First-principles data

At the PBEsol level, a Vac_Ac[0] center in a sheet of AcFBrI (36-atom cell) shows a M_tot per cell of 1 μB and a maximum local spin moment of 0.431 μB.

According to r2SCAN, the (0001) surface of Ni6Zn8Ga [R-3] (9.7 Å film) has a work function φ of 4.20 eV.

According to r2SCAN, tetragonal HgSb2 [I4_1/amd] has a cell volume per atom of 27.4 A^3/atom.

According to PBEsol, monoclinic PtBa6S5 [C2/m] has a lowest optical-branch frequency at the BZ center (negative for an imaginary mode) of 60.41 cm^-1.

At the HSE06 level, monoclinic CrMo2Nb3C5N [Cm] (remark: not the ground state; doubtful: the cell isn't fully relaxed) shows a cell volume per atom of 10.7 A^3/atom.

At the PBEsol level, tetragonal HgCdTl4Si2Te8 [P-42m] shows an enthalpy of formation of -0.21 eV per atom.

At the r2SCAN level, an Al_Mo[0] center (next to 12 Al) in tetragonal Al5RuMo2 [P4/mmm] (32-atom cell) shows an electronic density of states near the Fermi level (within about 0.4 eV) of 0.583 states/eV per atom.

According to PBEsol, a neutral Al vacancy in GdAl2Si2 [P-3m1] (30-atom cell) has an average outward displacement of the defect's nearest neighbors of -0.002 Å and a maximum host-atom displacement of 0.147 Å.

At the N12 level, a Vac_P[0] center (site 2 of 3) in orthorhombic ordered InP0.5As0.5 [Pmm2] (32-atom cell) (remark: doubtful) shows a M_tot per cell of 0.000 μB and a maximum local spin moment of 0.000 μB.

According to HSE03, monoclinic AgYCa2Se4 [P2/m] has a calculated largest eigenvalue gap in the neighborhood of the Fermi level of 1.260 eV and a calculated E_LUMO − E_HOMO of 1.260 eV.

At the PBEsol level, a film with its surfaces parallel to the (10-10) planes of InCu (about 11 Å thick, with Al for the outermost In) shows a work function φ of 4.54 eV.

At the r2SCAN level, Ca substituting for Sr (8-fold site) in Sr3Mg4La [P4/mmm] (1 in 12) shows an a of 4.116 Å, a unit-cell parameter c of 16.53 Å, an average nearest-neighbor distance at the 8-coordinate dopant site of 3.477 Å and a volume change per atom of -0.957 %.

At the r2SCAN level, Hg5SeTe4 [I-4] shows a cell volume per atom of 34.2 A^3/atom.

At the sX-LDA level, Cu substituting for Zn (next to 4 Se) in Hg4Zn2Se3Te3 [P3m1] (1 in 6) shows a calculated E_LUMO − E_HOMO of 0.000 eV.

At the r2SCAN level, the (110) surface of LaYAl2 [P4/mmm] (5.2 Å film) shows a nearest-neighbor distance averaged over all atoms of 3.138 Å, a slab thickness d between the centres of the outermost atoms of 3.371 Å and a shortest interatomic distance of 3.084 Å.

According to HSE06, a Pd_Zn[0] center in tetragonal ZnPd2V [P4/mmm] (32-atom cell, from the pure elements) (remark: doubtful: it includes the strain energy of another functional's geometry) has an E_f of 0.56 eV.